DFT results

[RPBE//rev-vdW-DF2] Ir(CH₂CHCH₂)(CO)₃* → Ir(CH₂CHCH)(CO)₃* + H* on Ir(111) precovered with 5.6 NH/nm², 1.61 nm² cell (remark: a bond is so stretched that an adsorbate may be little more than its pieces; a ligand is bound by another atom than usual; the layer rearranges into a higher form than its reference, and a lower one may exist; an adsorbed state may be short-lived; the layer has a lower arrangement that the search missed; the barrier may be far too high, as the path may not begin at the reactant's lowest pose; the search may have missed a lower arrangement of the layer): activation energy from the adsorbed reactant = 0.98 eV
[optB88-vdW//rev-vdW-DF2] scission of surface-bound CH₂C(C)CH into surface-bound CH₂CC and CH on the Al/Ru termination of RuAl(110) (remark: the same calculation in rev-vdW-DF2 missed its lab check): activation energy from the adsorbed reactant = 0.44 eV
[RPBE//rev-vdW-DF2] Ta(CH₃)₂(NH)Cl₂* → Ta(CH₃)₂Cl₂* + NH* on the N-terminated ε-TaN(101̄1) surface (remark: the barrier may be far too high, as the path may not begin at the reactant's lowest pose; only an estimate, as no saddle converged): activation energy from the adsorbed reactant = 0.55 eV
[r2SCAN+rVV10//rev-vdW-DF2] reaction AlI3* → AlI2* + I* on Al-terminated γ-TiAl(110) precovered with 8.8 CH3 per nm², 1.37 nm² cell (remark: the same calculation in rev-vdW-DF2 missed its lab check on clean surfaces' barriers; the surface itself rearranges; an adsorbed state may be short-lived; it may split as it lands; the layer has a lower arrangement that the search missed; the barrier may be too high, as the path starts above the reactants' lowest state; the saddle has no imaginary mode on a rigid slab; the search may have missed a lower arrangement of the layer; may include a further rebuilding of the surface; the layer is metastable; the slab's lower magnetic state isn't used): activation energy from the adsorbed reactant = 0.56 eV